Simulation summary

- amorphous Si₃N₄ slab bearing 4.3 NH₂ and 4.3 NH per square nanometer of surface, etch step (*N)2(*NH)Si(NH2) + HF(g) + NH3(g) → (*N)2SiF(NH2)···*NH2 + NH3(g) (HF adding across the Si-N back bond (to *NH), with NH3 as the proton's relay), at the Si that starts bonded to N at 1.71, N at 1.71, N at 1.81 and N at 1.85 Å, 1.16 nm² cell: HSE06-D3(BJ)//r2SCAN+rVV10 (remark: not checked against measurements; its edge-sharing tetrahedra may be unusually reactive; one patch of a glass that a learned potential made; one site of one small amorphous model; other bonds change too; the surface is metastable, as it has a lower form) relative energy of the separated products (separated reactants = 0) -2.71 eV, reaction energy before product desorption (relative to isolated reactants) -3.39 eV, desorption energy E_des of the volatile product 0.68 eV
- reaction PtO(Cp)* → Pt(Cp)* + O* on Pt(111): RPBE//rev-vdW-DF2 (remark: this method puts whole depositions too far uphill; an adsorbate's ring lies on the surface, and has nearly left its metal) energy of reaction with all species adsorbed separately -0.97 eV
- cyclo[C(CH₂CH₃)(SiI₃)CHCHCHCH]* + * → cyclo[C(CH₂CH₃)(SiI₂)CHCHCHCH]* + I* on CoSi₂(110) (Co/Si-terminated): r2SCAN+rVV10//rev-vdW-DF2 (remark: not checked against measurements) energy of reaction with all species adsorbed separately -2.43 eV
- the reaction Al(C2H5)2(Cp)* → Al(C2H5)2* + (Cp)* on Al-terminated NiAl(100): RPBE//rev-vdW-DF2 (remark: this method puts whole depositions too far uphill; an adsorbate's ring lies on the surface, and has nearly left its metal) energy of reaction with all species adsorbed separately -0.84 eV
- reaction Co(CH3CH(CH2)CH3)(tmeda)Cl* → Co(CH3C(CH2)CH3)(tmeda)Cl* + H* on Al/Co-terminated CoAl(110), tmeda: tetramethylethylenediamine: rev-vdW-DF2 (remark: this method puts whole depositions too far uphill; a bond is so stretched that an adsorbate may be little more than its pieces) energy of reaction with all species adsorbed separately -0.21 eV
- Si₂₈B₆P₄O₇₅ model of BPSG with three B and two P for every 14 Si, reaction B-O + HBr → B-Br + H-O of one molecule with one B-O bond, at one 1.35 Å bond picked for a low product, with the attacked B bonded to 3 O, and the leaving O to 1 B and 1 Si at an angle of 134° to the bond: r2SCAN on r2SCAN+rVV10 geometries (remark: the same calculation in r2SCAN+rVV10 missed its lab check on reaction energies; the glass is a bond-switching model; the attacked bond doesn't fully break) net reaction energy E_rxn (reference: molecule in vacuum and empty glass matrix, negative values favorable) 0.03 eV
- HfO₂ (amorphous), reaction Hf-O + H2S → Hf-SH + H-O of one molecule with one Hf-O bond, at one 2.01 Å bond picked as typical, with the attacked Hf bonded to 5 O, and the leaving O to 3 Hf at angles of 104° and 137° to the bond: PBE0-D3(BJ) on r2SCAN+rVV10 geometries (remark: the same calculation in r2SCAN+rVV10 missed its lab check on reaction energies; a learned potential made the glass; other bonds change too; the search is unsure in glasses with a metal; the attacked bond doesn't fully break) net reaction energy E_rxn (reference: molecule in vacuum and empty glass matrix, negative values favorable) 2.01 eV
- hydroxylated α-Al2O3(0001), with 15.3 bridging OH per nm², reaction O-H* + O-SiCl3* → (O)2SiCl2* + HCl (later ligand exchange; following O-H* + SiCl4 → O-SiCl3* + HCl; the grafted Si is bonded to one O of the surface), 1.37 nm² cell: r2SCAN+rVV10 (remark: not checked against measurements) best-site reaction energy, products separated 0.53 eV
- otherwise clean InN(10-10) surface, reaction SiH4(g) + NH2* → NH(SiH3)* + H2(g) (exchange with a surface group; the molecule's Si atom gives one of its own H atoms to the leaving group, and takes the surface's) at a surface In atom, a neighbouring N bears H, 1.61 nm² cell: r2SCAN+rVV10 (remark: not checked against measurements; the surface rearranged as it relaxed) reaction energy after desorption of the gaseous product, relative to the separated reactants -0.47 eV
- α-cristobalite SiO₂(101) with a single-silanol density of 4.9 nm⁻², reaction Zn-O-H* + TiCl4 → Zn-O-TiCl3* + HCl (next cycle's ligand exchange; following O-H* + ZnMe2 → O-ZnMe* + CH4 and then O-ZnMe* + H2O → O-Zn(OH)* + CH4; the grafted Zn is bonded to one O and one OH of the surface), 1.63 nm² cell: r2SCAN+rVV10 (remark: not checked against measurements; other bonds change too) ΔE from infinitely separated reactants to infinitely separated products -0.44 eV, reaction energy ΔEr before product desorption, referenced to the separated reactants -0.79 eV, desorption energy of the gaseous byproduct 0.35 eV
- reaction Cu(acac)2* → Cu(acac)* + acac* on Al-terminated θ-CuAl2(001), acac: acetylacetonate: RPBE//rev-vdW-DF2 (remark: this method puts whole depositions too far uphill; the surface itself rearranges) energy of reaction with all species adsorbed separately -1.33 eV
- surface reaction CH₂NCH_ads → CH₂_ads + HCN_ads on Ni₂Al₃(10-11), Al termination: r2SCAN+rVV10//rev-vdW-DF2 (remark: not checked against measurements) energy of reaction with all species adsorbed separately -0.92 eV